DFT results

When In$_{4}$NPAs$_{2}$ (Pm) is calculated with PET-OMAD-S (machine-learned potential), the Debye temperature (elastic) is 255.9 K.